{"formula": "baddeleyite (zirconium(IV) oxide)", "case": "Os atom occupying a Zr lattice site, net spin 3 μB at charge +1 and 2 μB at charge 0", "xc": "HISS", "remark": "such values missed their lab check", "vertical optical emission energy, conduction band to defect, charge +1 before capture [eV]": 2.05, "vertical absorption energy for exciting an electron from the defect at charge 0 to the conduction band [eV]": 3.91}
{"formula": "In-Zn-O in the amorphous phase (In:Zn at. ratio 1:5)", "case": "Zn atom (bonded to 4 O; 3.63 Å from the defect) at an O vacancy holding one H (charge +1; as H on metal; the missing O was bonded to 1 In and 4 Zn; nearest metals Zn at 1.8 Å, Zn at 2.2 Å, In at 2.2 Å, Zn at 2.6 Å and Zn at 2.7 Å)", "xc": "LAK on r2SCAN geometries", "remark": "such values missed their lab check; a learned potential made the glass", "nuclear quadrupole coupling constant C_Q of ⁶⁷Zn [MHz]": -19.5}
{"formula": "wurtzite GaN", "sg": "P63mc", "case": "F on N's site, neutral, F relaxed off the site, like an interstitial beside a vacancy, averaged over directions", "xc": "r2SCAN + T-matrix and Boltzmann transport", "remark": "this method missed its lab check; rough, as an atom is too loosely held to be harmonic", "κL at room temperature with 1 × 10¹⁷ defects/cm³ [W m-1 K-1]": 239, "lattice thermal conductivity at room temperature for a defect concentration of 1 × 10¹⁸ cm⁻³ [W m-1 K-1]": 227, "phonon contribution to the thermal conductivity at room temperature with 1 × 10¹⁹ defects per cm³ [W m-1 K-1]": 175, "κ_latt(300 K) at a defect concentration of 1×10²⁰ cm⁻³ [W m-1 K-1]": 76.0}
{"formula": "gaseous MoF5(NHMe)", "xc": "PBE0-D3(BJ)", "r_min(Mo–F), centre to ligand [angstrom]": 1.834, "largest Mo-F separation between central Mo and a ligand F [angstrom]": 1.846, "distance from the central Mo to the ligand N atom [angstrom]": 1.912, "q_IAO of the central Mo [e]": 2.19, "QTAIM charge on the central Mo [e]": 3.11}
{"formula": "acac adsorbed on Pt(111)", "case": "acac: acetylacetonate", "xc": "rev-vdW-DF2", "net Bader charge of the adsorbate [e]": -0.32, "adsorbate-induced work function change, one adsorbate per 1.29 nm² [eV]": -1.03, "wavenumber of the stiffest harmonic adsorbate mode [cm⁻¹]": 3063}
{"formula": "aluminium (Al)", "sg": "Fm-3m", "case": "Mg substituting for Al at an intrinsic stacking fault (ISF) on (111)", "xc": "r2SCAN (VASP)", "remark": "this method missed its lab check", "Δγ per 1% of sites (dilute random solution estimate) [mJ/m²]": -1.7}
{"formula": "interstitial hydrogen in amorphous InGaZnO4", "case": "168-atom sample no. 2, Fermi level at the conduction band minimum, against ½H2", "xc": "HSE06", "remark": "a learned potential made the glass; the activation energy is too high, to judge by measurements", "combined formation (lowest) and long-range migration energy, E_f + Eb, in the +1 charge state [eV]": 0.26}
{"formula": "0.25 ML O(hcp)/Ru(0001)-(2×2)", "case": "C atom (bonded to H and 2 N; C-N 1.32 to 1.33 Å) of intact adsorbed 1,2,4-triazole, coverage 0.99 per nm²", "xc": "RPBE ΔSCF on r2SCAN+rVV10 geometries", "remark": "not checked against measurements", "core-level C 1s binding-energy shift (relative to C bonded to H and 2 N in gaseous triazole, 1.32 and 1.34 Å from its heavy neighbours, after adding the adsorbate-free surface's work function) [eV]": -1.54}
{"formula": "gas-phase reaction [Nb(OH)5]2 → 2 Nb(OH)5", "xc": "r2SCAN-D4//PBE0-D3(BJ)", "remark": "not checked against measurements", "ΔH_diss(298 K) [kJ mol⁻¹]": 136.0}
{"formula": "C2H5* dissociation into CH3* and CH2* on W(110)", "xc": "RPBE//rev-vdW-DF2", "activation energy from the adsorbed reactant [eV]": 1.17}
{"formula": "the gas-phase dissociative electron attachment e⁻ + SnH(NMe2)2 → SnH(NMe2)⁻ + NMe2", "xc": "B2GP-PLYP-D3(BJ)//ωB97X-D3(BJ)", "remark": "not checked against measurements", "thermochemical reaction threshold ΔE(0 K) [eV]": 0.45}
{"formula": "Na–Ca pair (neutral atoms, isolated)", "case": "lowest electronic state found, spin-unrestricted", "xc": "scalar-relativistic r2SCAN", "total spin squared ⟨S²⟩ at an interatomic distance of 0.9 Å": 0.79, "total spin squared ⟨S²⟩ at an interatomic distance of 1 Å": 0.80, "total spin squared ⟨S²⟩ at an interatomic distance of 1.1 Å": 0.80, "total spin squared ⟨S²⟩ at an interatomic distance of 1.2 Å": 0.80, "total spin squared ⟨S²⟩ at an interatomic distance of 1.3 Å": 0.81, "total spin squared ⟨S²⟩ at an interatomic distance of 1.4 Å": 0.89}
{"formula": "Al(CH3CH(CH2)CH3)(EtCp) adsorbed on Al/Ir-terminated IrAl(110)", "xc": "r2SCAN+rVV10//rev-vdW-DF2", "remark": "the same calculation in rev-vdW-DF2 missed its lab check", "formation energy relative to Al(s), CH4(g) and H2(g) [eV]": 6.88}
{"formula": "bare TiN(100)", "case": "N atom (bonded to 3 C, and to Ti of the surface) of intact adsorbed NMe3, coverage 0.86 per nm²", "xc": "r2SCAN ΔSCF on r2SCAN+rVV10 geometries", "remark": "its lab check passed, but had no case like this; the hole is probably overscreened in this small cell", "BE(N 1s) relative to the Fermi edge with single-line experimental calibration [eV]": 401.47, "binding energy offset of the nitrogen 1s photoemission peak from the substrate's own peak [eV]": 4.25, "N 1s core-level shift from the substrate line (final-state part only) [eV]": 1.95}
{"formula": "Si-terminated CoSi2(111) slab with one Ta atom substituted for Si in its uppermost atomic plane", "case": "Ta relaxes off the site", "xc": "rev-vdW-DF2", "remark": "this method missed its lab check on pure metals; the thin clean slab is slightly more stable with its upper planes slid", "reaction energy ΔE for host + Ta(s) → Ta-substituted host + Si(s) [eV]": 1.00, "segregation energy relative to the equivalent site 6.1 Å below the surface (negative if this site is favored) [eV]": 0.49}
{"formula": "gaseous IF7", "case": "name: iodine heptafluoride", "xc": "ωB97X-D3(BJ)", "E_ZPE [eV]": 0.502, "harmonic wavenumber of the lowest-frequency vibration [cm⁻¹]": 29, "highest normal-mode frequency (harmonic) [cm⁻¹]": 769}
{"formula": "reaction Co(tmeda)Cl* → CoCl* + tmeda* on Co/Si-terminated CoSi(100) precovered with 15.4 Si per nm²", "case": "1.56 nm² cell, tmeda: tetramethylethylenediamine", "xc": "optB88-vdW//rev-vdW-DF2", "remark": "the same calculation in rev-vdW-DF2 missed its lab check on clean surfaces' barriers; the saddle has no imaginary mode on a rigid slab; the surface itself rearranges; the layer is metastable; a lower path, on which other bonds change too, may exist; DFT didn't follow the whole path; the saddle is mainly another motion than the bond's breaking; it binds differently on the clean surface; the clean surface's cell may differ in width", "ΔETS relative to the clean surface (gas-phase reference for both) [eV]": 0.50}
{"formula": "c-boron nitride", "case": "interstitial P atom, charge +3, no free-carrier scattering, 1e20 defects/cm³", "xc": "HSE06 (partly with r2SCAN force constants) + T-matrix and Boltzmann transport", "remark": "the same calculation in r2SCAN missed its lab check on dopants that give free carriers; the defect's scattering is probably a little low; from a small supercell, whose images affect the defect strongly", "loss of lattice thermal conductivity (LTC) at room temperature [%]": 64, "extra thermal resistivity at room temperature [m K/kW]": 2.0}
{"formula": "Co(0001) with an adatom", "case": "reaction Co* + CH3COOH(g) → Co(CH3COO)* + 0.5 H2(g) at the added Co atom (originally bonded to 3 Co), 1.31 nm² cell", "xc": "r2SCAN+rVV10", "remark": "not checked against measurements", "reaction energy ΔE for taking up the ligand [eV]": -1.84}
{"formula": "amorphous multicomponent oxide with In, Ga and Zn cations in a mole ratio of 1:1:4", "case": "O atom (neighbours Ga at 1.87 Å (which has 4 O), Zn at 1.95 Å (4 O), Zn at 2.03 Å (5 O), Zn at 2.20 Å (5 O); 3.74 Å from the defect) at an O vacancy (charge +2; the missing O was bonded to 1 In, 1 Ga and 1 Zn; nearest metals Ga at 1.9 Å, In at 2.1 Å, Zn at 2.3 Å, Zn at 3.2 Å and Zn at 3.3 Å)", "xc": "r2SCAN", "remark": "such values missed their lab check; a learned potential made the glass; includes a lasting rearrangement of the glass", "C_Q(¹⁷O) [MHz]": 0.97, "EFG asymmetry parameter η": 0.75}
{"formula": "one Ru dopant at a first-layer Ta lattice site of the Ta(110) slab", "xc": "rev-vdW-DF2", "remark": "this method missed its lab check on pure metals", "reaction energy ΔE for host + Ru(s) → Ru-substituted host + Ta(s) [eV]": -0.95, "segregation energy relative to the equivalent site 4.6 Å below the surface (negative if this site is favored) [eV]": 0.22}
{"formula": "gas-phase dissociative electron attachment e⁻ + MoO2Cl(NEt2) → MoOCl(NEt2) + O⁻", "xc": "ωB97M-V//ωB97X-D3(BJ)", "remark": "not checked against measurements; a ground state's spin is unsure", "thermochemical reaction threshold ΔE(0 K) [eV]": 4.80}
{"formula": "amorphous Ta2O5 with 4.7 OH per 100 Å² of surface", "case": "tricarbonyl(cycloheptatriene)molybdenum adsorbed, 1.27 nm² cell, gas at 10 Pa", "xc": "transition-state theory on r2SCAN+rVV10", "remark": "not checked against measurements; one patch of a glass that a learned potential made; the slab has a lower form", "log10(θ) at adsorption-desorption equilibrium for the intact molecule, 250 °C, reactions ignored": -2.1}
{"formula": "reaction Mo(CO)2(PH3)(g) + e⁻ → Mo(CO)(PH3)(g) + CO⁺(g) + 2e⁻", "xc": "CCSD(T)//ωB97X-D3(BJ)", "remark": "not checked against measurements; some of this molecule's thresholds have a large triples correction; a ground state's spin is unsure", "thermochemical reaction threshold ΔE(0 K) [eV]": 16.55}
{"formula": "nickel disilicide (NiSi2)", "sg": "Fm-3m", "case": "Ni_Si-V_Si pair", "xc": "r2SCAN", "remark": "this method missed its lab check on diffusion in compounds", "activation barrier for hopping [eV]": 1.57, "Em relative to the lowest metastable minimum on the path [eV]": 1.32}
{"formula": "reaction Cu(iPr-amd)* + O* → Cu* + CH3CH(CH3)NC(CH3)(O)NCH(CH3)CH3* on Cu(111)", "case": "iPr-amd: N,N'-diisopropylacetamidinate", "xc": "optB88-vdW//rev-vdW-DF2", "remark": "the same calculation in rev-vdW-DF2 missed its lab check", "barrier height from the separately adsorbed reactants [eV]": 1.66}
{"formula": "the gas-phase dissociation BOF2⁻ → BOF⁻ + F", "xc": "ωB97M-V//ωB97X-D3(BJ)", "remark": "not checked against measurements", "D(0 K) [eV]": 6.91}
{"formula": "gas-phase dissociative electron attachment e⁻ + SnCl2(OtBu) → SnCl2⁻ + OtBu", "xc": "r2SCAN-D4//ωB97X-D3(BJ)", "remark": "not checked against measurements", "thermochemical reaction threshold ΔE(0 K) [eV]": -0.20}
{"formula": "(In, F) co-doped rutile TiO2 with 2 In replacing Ti and 2 F replacing O in 8 formula units", "case": "lowest arrangement found, stress-free, space group Amm2", "xc": "HSE06 on r2SCAN+rVV10 geometries", "remark": "not checked against measurements", "calculated Eg [eV]": 3.83}
{"formula": "4H-carborundum", "case": "N–F defect pair (N_C–F_C), 4H polytype, charge +1, spin 1/2, on the hexagonal site of C and the quasi-cubic site of C, about C1 symmetry, nucleus: Si with 3 C at 1.86 to 1.90 Å, with the most spin", "xc": "HSE06", "remark": "this charge is never the stable one", "atomic spin population (Voronoi partitioning) [electrons]": 0.390, "s-orbital spin population in the atom's PAW sphere [electrons]": 0.046, "p-orbital spin population in the atom's PAW sphere [electrons]": 0.160, "d-projected spin magnetization within the atom's PAW sphere [electrons]": 0.004}
{"formula": "gaseous Ta(NtBu)(NH2)", "case": "name: amido(tert-butylimido)tantalum", "xc": "ωB97X-D3(BJ)", "length of the shortest bond between central Ta and ligand N [angstrom]": 1.739, "center-to-ligand d_max(Ta–N) [angstrom]": 1.956, "N–Ta–N interatomic angle [deg]": 108}
{"formula": "a-Al2O3 functionalized with OH at 7.2 groups/nm²", "case": "Cl atom (bonded to Nb; one of 5 alike) of intact adsorbed NbCl5, coverage 0.90 per nm²", "xc": "r2SCAN+rVV10", "remark": "one small patch, and a learned potential made the glass; the surface is metastable, as it has a lower form", "Cl–Nb bond length [angstrom]": 2.33, "vertical position with respect to the top non-H surface atom prior to adsorption [angstrom]": 2.3}